DFT results

the reaction RuCl4* + AlH3* → AlH3Cl* + RuCl3* on Ru(0001) by harmonic transition-state theory on r2SCAN+rVV10//rev-vdW-DF2 (remark: the same calculation in rev-vdW-DF2 missed its lab check on barriers; the saddle is only one stage's, and another may be higher; DFT didn't follow the whole path) -> log10 of the site-normalized forward rate constant in s⁻¹ at unit coverages, 200 °C 7.9, log10 of the site-normalized forward rate constant in s⁻¹ at unit coverages, 300 °C 8.7, log10 of the site-normalized forward rate constant in s⁻¹ at unit coverages, 400 °C 9.3, log10 kb (s⁻¹ per site, unit coverages) at 300 °C 4.2
diamond cubic Si [Fd-3m], Al on Si's site next to interstitial O, charge -1, C1 but nearly Cs symmetry, atom: the defect's Al, with 1 O and 3 Si as neighbours by r²SCAN -> largest eigenvalue of the on-site force-constant matrix (all other atoms held fixed) 27.4 eV/Å², on-site force constant along the intermediate principal axis (all other atoms fixed) 12.6 eV/Å², on-site force constant along the softest direction (all other atoms fixed) 12.4 eV/Å²
zero-bias junction of w-Al0.75Y0.25N(0001) with N-terminated TaN(111) on both sides, 8 cation layers thick, ordered alloy with zigzag minority-cation chains, rocksalt TaN strained to match the film, abrupt interfaces, single domain, layers numbered from the interface the polarization points away from by r2SCAN+rVV10 (remark: not checked against measurements; the electrode is strained by up to 7.8%; an electrode reconstructed) -> cation–anion polar displacement along the film normal in cation plane 1 0.48 Å, cation–anion polar displacement along the film normal in cation plane 2 0.61 Å, cation–anion polar displacement along the film normal in cation plane 3 0.59 Å, cation–anion polar displacement along the film normal in cation plane 4 0.58 Å, cation–anion polar displacement along the film normal in cation plane 5 0.58 Å, cation–anion polar displacement along the film normal in cation plane 6 0.58 Å
elementary step Si2H6* → SiH3SiH2* + H* on N(CH3)2-covered Mo(110) with 4.5 preadsorbed N(CH3)2 per nm², slab cell with a surface area of 1.12 nm² by rev-vdW-DF2 (remark: this method missed its lab check on clean surfaces' barriers; the saddle is mainly another motion than the bond's breaking) -> energy of the activated complex relative to the reactant in the gas phase 0.59 eV
organosilicate glass (SiCOH) with CH3/Si = 2/3 (Si27C18O45H54 model), reaction Si-CH3 + HF → Si-F + CH4 of one molecule with one Si-CH3 bond, attack at the Si of one SiO3C1 unit, 1.83 Å bond taken as typical, leaving C attached to 3 H and 1 Si at 110°, 110° and 113° to this bond by r2SCAN+rVV10 (remark: this method missed its lab check on reaction energies; the glass is a bond-switching model) -> free energy change of the reaction at 25 °C with the by-product evolved as gas and every gaseous species at 1 bar -1.52 eV, free energy change of the reaction at 400 °C with the by-product evolved as gas and every gaseous species at 1 bar -1.50 eV, free energy change of the reaction at 900 °C with the by-product evolved as gas and every gaseous species at 1 bar -1.43 eV
clean (010) face of orthorhombic NiSi (Pnma, shortest axis b), Si atom (in CH3Cl2Si; bonded to C and 2 Cl, and to Si of the surface) of reacted SiMeCl3 (split into CH3Cl2Si (on Ni and Si) and Cl (on Si)), adsorbed at an areal density of 0.89/nm² by PBEsol ΔSCF on r2SCAN+rVV10 geometries (remark: not checked against measurements; the thin slab distorts; the surface is metastable, as it has a lower form; other products may be lower) -> core-level Si 2p3/2 binding-energy shift (relative to Si bonded to C and 3 Cl in gaseous SiMeCl3, after adding the adsorbate-free surface's work function) -2.96 eV
a regular Si-O bond near the interface of amorphous La2O3 on amorphous SiO2, 2.7 Å into the amorphous SiO2 from interface 1, total charge 0, reaction: Si-O + H2 → Si-H + H-O by RPBE (remark: one path at one site in one model; may include a change elsewhere in the stack; not checked against measurements) -> relative energy of the initial state (zero: separated neutral site and H2 gas molecule) 0.82 eV, saddle-point energy relative to the neutral site and H2 at infinite separation 2.58 eV, energy of the final state with respect to the neutral site plus free H2 0.87 eV
cubic rocksalt (B1) Al0.67Sc0.33N with 8.33% lutetium substitution on the cation sublattice, unstressed, disorder represented by a single Al28Sc16Lu4N48 quasirandom cell by LDA (remark: not checked against measurements) -> a-axis length 4.241 Å